Calculated properties

With PBEsol, we obtain for tetragonal ScVFe2 (P4/mmm) a density of states within about 0.2 eV of the Fermi energy of 0.591 states/eV per atom. Calculations on a neutral Ru monovacancy (V_Ru) (site 3 of 3) in tetragonal Sc4Ru3Pd (P4/mmm) (supercell of 32 atoms) with r2SCAN yield a mean radial displacement of the defect's first coordination shell (positive outward) of 0.005 Å and a max. displacement of host atoms of 0.024 Å. Calculations on triclinic SrCuO4 (P-1) with PBEsol (remark: doubtful) yield a harmonic average of the effective mass of holes over crystal directions of 3.032 m0. Calculations on Fe substituting for Rh (Fe_Rh) in cubic Hf2RuRh (Fm-3m) (1/8 substitution) with MS-PBEl yield a density of states within about 0.4 eV of the Fermi energy of 0.669 states/eV per atom, a near-EF spin polarization of 5.79 %, a net spin magnetic moment per cell of 1.915 Bohr magnetons and a largest on-site spin moment of 1.638 Bohr magnetons. With PBEsol, we obtain for monoclinic MgZr3Co4 (C2/m) a cell volume per atom of 15.0 Å^3/atom. With r2SCAN, we obtain for Ga substituting for Si (Ga_Si) in cubic SiC2N4 (Pn-3m) (1/8 substitution) a theoretical max. energy gap near EF of 4.650 eV and a theoretical energy separation between the highest filled and lowest empty states of 0.000 eV. With PBEsol, we obtain for hexagonal BaNi3 (P63/mmc) a ΔEf of 0.00 eV/atom. Calculations on a neutral Nb vacancy in Ti2NbB4 (Immm) (35-atom cell, from the pure elements) with N12 (remark: doubtful: it includes the strain energy of another functional's geometry) yield a formation energy E_f of 6.40 eV. Calculations on a sheet of MoVS4 with LDA yield a WF of 6.17 eV. With PBEsol, we obtain for tetragonal LaRu2Sb2 (I4/mmm) a lowest zone-center optical phonon frequency (negative if imaginary) of 86.30 cm-1. Calculations on tetragonal Ta2FeIr2NiZn2 (P-4m2) with SG4 yield a density of states within about 0.4 eV of the Fermi energy of 0.478 states/eV per atom. With r2SCAN, we obtain for Sb substituting for Si in Hf3Si2 (P4/mbm) (1 in 12) an energy of substitution of 1.08 eV. With PBEsol+DMFT, we obtain for cubic BaFe4Sb12 (Im-3) a max. long-lived d moment (PM state) of 0.619 Bohr magnetons and a largest instantaneous d-shell moment m_inst of 1.741 Bohr magnetons. Calculations on a monoclinic Ca2Ti3O8(110) slab (C2/m) (15.7-Å-thick slab) with HSE06 yield a specific surface energy of 0.88 J m-2. With r2SCAN, we obtain for an orthorhombic Fe3Al2(100) slab (Fdd2) (8.6-Å-thick slab) (remark: doubtful: the cells may differ in a second way, such as a distortion that only some of them made, so their differences needn't come from the stated change) a WF of 4.67 eV. Calculations on an orthorhombic BaCa2Sn(001) slab (Cmcm) (9.0-Å-thick slab) with r2SCAN+SOC yield a specific surface energy of 0.62 J m-2. With LDA, we obtain for a neutral Sb-on-Al antisite (Sb_Al) in hexagonal Zr5AlSb3 (P63/mcm) (supercell of 36 atoms) a density of states within about 0.4 eV of the Fermi energy of 0.488 states/eV per atom. With revM11, we obtain for Pd substituting for Si (Pd_Si) (site 7 of 7) in 21R-SiC (with 4.76% palladium) (remark: doubtful) a theoretical max. energy gap near EF of 4.415 eV and a theoretical energy separation between the highest filled and lowest empty states of 4.415 eV. Experimentally, undoped SiC (21R, R3m) has a band gap of 2.86 eV (exciton energy gap, at 4.2 or 6 K). With HSE06, we obtain for a monoclinic Sr2Pt2Al3(001) slab (C2/m) (19.4-Å-thick slab) a theoretical electronic band gap of 0.00 eV. Calculations on monoclinic Nb2In (P21/m) with HSE06 yield a theoretical electronic band gap of 0.00 eV. Calculations on a neutral Pb-on-Se antisite (site 1 of 3) in Pb4Cd2Se5Te (P-3m1) (36-atom cell) with PBEsol (remark: doubtful) yield a net spin magnetic moment per cell of 0.228 Bohr magnetons and a largest on-site spin moment of 0.032 Bohr magnetons. With r2SCAN+D3(BJ)-ATM, we obtain for a rhombohedral In2Ga2N3As(11-20) slab (R3m) (7.1-Å-thick slab) an electron affinity of 4.53 eV. Calculations on rhombohedral Sr2SnPbH12 (R-3) with LDA yield a bulk modulus B of 32 GPa. Calculations on a neutral Cu monovacancy (V_Cu) (site 3 of 3) in tetragonal PtCu6 (I4/mmm) (supercell of 35 atoms) with r2SCAN yield a density of states within about 0.4 eV of the Fermi energy of 0.365 states/eV per atom.